## HfO5PbSi [#15], same cell size and shape as CaHfSiO5
r2SCAN results
directionally averaged hole effective mass (harmonic mean): 1.071 m_e

## Ag2SeSrTe [#156]
PBEsol results
remark: doubtful: the gap is so narrow that the bands may be inverted
directionally averaged hole effective mass (harmonic mean): 0.142 m_e

## C6H8Al2O4 [P-1], +2% uniaxial strain along [001], other dimensions held
rVV10 results
remark: doubtful
directionally averaged hole effective mass (harmonic mean): 1.263 m_e

## CdI2-type hafnium(IV) selenide, ε = +3% along [0001], all other strain components zero
GLLB-SC results
directionally averaged hole effective mass (harmonic mean): 0.300 m_e

## MgPb2S6Zn3 [#6], same cell size and shape as Cd2MgZn3S6
r2SCAN results
directionally averaged hole effective mass (harmonic mean): 0.583 m_e

## LiCaBN2 [I-4m2]
r2SCAN results
remark: doubtful
directionally averaged hole effective mass (harmonic mean): 3.300 m_e

## Rn [#194]
LDA results
directionally averaged hole effective mass (harmonic mean): 0.819 m_e

## Cs2S3Si [#12]
PBEsol results
remark: doubtful
directionally averaged hole effective mass (harmonic mean): 1.810 m_e

## C12H12N2Te2 [P-1], at 6 GPa
r2SCAN+D3(BJ) results
directionally averaged hole effective mass (harmonic mean): 0.798 m_e

## C10H10F6IN2P [#12], under biaxial strain of -0.5% in the (100) plane
LDA results
directionally averaged hole effective mass (harmonic mean): 1.645 m_e

## KTaO3 [Pm-3m]
PBEsol results
remark: doubtful
directionally averaged hole effective mass (harmonic mean): 1.458 m_e

## Ag3HfNaTe4 [#215], ε = +2.4% along [001], all other strain components zero
AK13 results
directionally averaged hole effective mass (harmonic mean): 0.776 m_e

## Cd2GaLiS4 [#82], +4.5% equibiaxial strain in (001), other strain components zero
PBEsol results
directionally averaged hole effective mass (harmonic mean): 0.503 m_e
E_strained − E_unstrained: 28.98 meV/atom
average in-plane normal stress (+ tensile, − compressive): 4.388 GPa

## HgSSeZn [#156], under biaxial strain of -3% in the (10-10) plane
TASK results
directionally averaged hole effective mass (harmonic mean): 0.348 m_e

## SeTeZn2 [#8], same cell size and shape as Mn2SeTe
PBEsol results
directionally averaged hole effective mass (harmonic mean): 0.209 m_e

## Cl3F3GeSi [#12]
r2SCAN+D3(BJ) results
remark: doubtful
directionally averaged hole effective mass (harmonic mean): 1.772 m_e